First-principles data

| formula | symmetry | system | method | remark | result |
|---|---|---|---|---|---|
| InZn$_2$Gd$_2$ | P4/mbm, tetragonal | lattice fixed to that of Gd$_2$Cu$_2$In | PBEsol | - | mean density of states in a window of roughly ±0.2 eV centred on E$_F$ 0.639 states/eV per atom; spin polarisation of the electronic states near the Fermi level -12.40 %; largest single-site spin moment (m$_{max}$) 7.140 μB |
| CaSrN$_4$ | C2, monoclinic | at p = 6 GPa | M11-L | - | mean density of states in a window of roughly ±0.2 eV centred on E$_F$ 0.432 states/eV per atom |
| C11b MoGe$_2$ | - | - | TM | - | mean density of states in a window of roughly ±0.2 eV centred on E$_F$ 0.203 states/eV per atom; avg. Fermi velocity v$_F$ 4.167 10⁵ m/s |
| MgRuNi2C | P4/mmm | - | PBEsol | - | mean density of states in a window of roughly ±0.2 eV centred on E$_F$ 0.291 states/eV per atom; Hill shear modulus 107.3 GPa; VRH-averaged elastic modulus E 275.3 GPa; elastic constant C$_{11}$ 364.3 GPa; elastic constant C$_{12}$ 119.9 GPa; elastic constant C$_{13}$ 108.6 GPa |
| SnCd$_6$SiNF | F$\bar{4}$3m, cubic | - | LDA | doubtful | mean density of states in a window of roughly ±0.2 eV centred on E$_F$ 0.351 states/eV per atom |
| Ga$_4$Co$_2$Sc | I4/mmm, tetragonal | at p = 8 GPa | MS0 | - | mean density of states in a window of roughly ±0.2 eV centred on E$_F$ 0.516 states/eV per atom; spin polarisation of the electronic states near the Fermi level -34.07 %; largest single-site spin moment (m$_{max}$) 1.275 μB |
| CrTi$_4$N$_4$ | I4/m, tetragonal | ε$_{biax}$ = +2.4% in the (001) plane | HSE06 | - | mean density of states in a window of roughly ±0.2 eV centred on E$_F$ 0.315 states/eV per atom; spin polarisation of the electronic states near the Fermi level 6.38 %; largest single-site spin moment (m$_{max}$) 2.851 μB; E$_{strained}$ − E$_{unstrained}$ 14.92 meV/atom; average in-plane stress (tensile positive) 9.358 GPa |
| TaRu | P4/mmm | at 12 GPa | MS-B86bl | - | mean density of states in a window of roughly ±0.2 eV centred on E$_F$ 0.927 states/eV per atom; avg. Fermi velocity v$_F$ 5.304 10⁵ m/s |
| WRuO$_5$ | Amm2, orthorhombic | ε$_{biax}$ = +1.5% in the (100) plane | HSE03 | - | mean density of states in a window of roughly ±0.2 eV centred on E$_F$ 0.138 states/eV per atom |
| AsS$_2$ | P$\bar{3}$m1, trigonal | - | r2SCAN+D3(BJ) | - | mean density of states in a window of roughly ±0.2 eV centred on E$_F$ 0.432 states/eV per atom; avg. Fermi velocity v$_F$ 5.066 10⁵ m/s; energy relative to the C2/m phase 86.45 meV/atom |
| S | I4/mmm, tetragonal | - | BEEF-vdW | - | mean density of states in a window of roughly ±0.2 eV centred on E$_F$ 0.367 states/eV per atom; avg. Fermi velocity v$_F$ 7.984 10⁵ m/s |
| NiSr$_2$I | P2$_1$/m, monoclinic | lattice fixed to that of Sr$_2$PtI | r2SCAN | - | mean density of states in a window of roughly ±0.2 eV centred on E$_F$ 0.507 states/eV per atom |
| ZnZr$_4$Hf | P4/mmm, tetragonal | ε$_{biax}$ = +1.5% in the (100) plane | r2SCAN | - | mean density of states in a window of roughly ±0.2 eV centred on E$_F$ 1.242 states/eV per atom; E$_{strained}$ − E$_{unstrained}$ 4.301 meV/atom; average in-plane stress (tensile positive) 2.237 GPa |
| ZnLaCa | I4mm, tetragonal | +1.6% axial strain in the [100] direction | LDA (VWN) | - | mean density of states in a window of roughly ±0.2 eV centred on E$_F$ 0.907 states/eV per atom; avg. Fermi velocity v$_F$ 2.626 10⁵ m/s |
| TiAu4 | I4/m | -3% uniaxial strain along [110] | HSE06 | - | mean density of states in a window of roughly ±0.2 eV centred on E$_F$ 0.408 states/eV per atom; E$_{strained}$ − E$_{unstrained}$ 3.874 meV/atom; σ$_{uniaxial}$ (tensile > 0) -2.761 GPa |
| Ga$_3$ZnNi$_4$La$_2$ | P$\bar{4}$m2, tetragonal | +2.4% axial strain in the [110] direction | r2SCAN | - | mean density of states in a window of roughly ±0.2 eV centred on E$_F$ 0.761 states/eV per atom; σ$_{uniaxial}$ (tensile > 0) 0.026 GPa |
| CoRu | Pmma, orthorhombic | - | LAK | - | mean density of states in a window of roughly ±0.2 eV centred on E$_F$ 1.118 states/eV per atom; avg. Fermi velocity v$_F$ 2.998 10⁵ m/s; spin polarisation of the electronic states near the Fermi level -1.27 %; largest single-site spin moment (m$_{max}$) 1.814 μB |
| GeSiC$_3$ | R3m, rhombohedral | - | rMS-RPBEl | - | mean density of states in a window of roughly ±0.2 eV centred on E$_F$ 0.122 states/eV per atom |
| In$_2$Ca | R$\bar{3}$m, rhombohedral | - | MN15-L | - | mean density of states in a window of roughly ±0.2 eV centred on E$_F$ 0.454 states/eV per atom; avg. Fermi velocity v$_F$ 7.150 10⁵ m/s |
| Sn$_2$CdCa$_4$ | R$\bar{3}$m, rhombohedral | - | r2SCAN | - | mean density of states in a window of roughly ±0.2 eV centred on E$_F$ 0.164 states/eV per atom |
| VNi | R-3m | - | PBEsol | - | mean density of states in a window of roughly ±0.2 eV centred on E$_F$ 1.036 states/eV per atom; avg. Fermi velocity v$_F$ 3.676 10⁵ m/s; total energy with respect to the CsCl structure type -49.93 meV/atom |
| Ni$_6$CuW | P4/mmm, tetragonal | - | HSE06 | - | mean density of states in a window of roughly ±0.2 eV centred on E$_F$ 0.397 states/eV per atom |
| Ba2AlO4 | I4/mmm | - | PBEsol | - | mean density of states in a window of roughly ±0.2 eV centred on E$_F$ 1.008 states/eV per atom; Hill shear modulus 43.78 GPa; VRH-averaged elastic modulus E 114.6 GPa; elastic constant C$_{11}$ 160.0 GPa; elastic constant C$_{12}$ 71.20 GPa; elastic constant C$_{13}$ 69.00 GPa |
| RuLaNa$_2$O$_6$ | Fm$\bar{3}$m, cubic | - | SCAN | - | mean density of states in a window of roughly ±0.2 eV centred on E$_F$ 0.409 states/eV per atom |